rhombohedral Ag2CuMg4 in R-3m, neutral Mg-site vacancy (VMg) (13-fold site), 28 atoms per supercell
functional: PBEsol
D(E) averaged from about 0.4 eV below to about 0.4 eV above EF: 0.337 states/eV per atom

tetragonal Ag2BBaSe4 in I-42m, Al at the B position (AlB), 1 out of 4
functional: r2SCAN+SOC
D(E) averaged from about 0.4 eV below to about 0.4 eV above EF: 0.339 states/eV per atom

cubic CIn2La6O in Fm-3m, Cl at the C position (ClC), 1 out of 4
functional: LDA
D(E) averaged from about 0.4 eV below to about 0.4 eV above EF: 0.554 states/eV per atom

tetragonal Ga2LaRu2 in I4/mmm, Au at the Ru position (AuRu), 1 out of 10
functional: r2SCAN+D3(BJ)-ATM
D(E) averaged from about 0.4 eV below to about 0.4 eV above EF: 0.554 states/eV per atom